{"compound": "P2S7", "space_group": "P2_1/c, #14", "system": "point defect H_i, under the most favorable growth conditions for the defect", "method": "r²SCAN+rVV10 with HSE06 band edges", "defect formation energy at mid-gap [eV]": 1.26}
{"compound": "MgCr2O4", "space_group": "Cmcm, #63", "system": "(130) surface plane, top layer O, then Mg", "method": "r²SCAN+U", "surface energy per unit area [J m-2]": 1.48}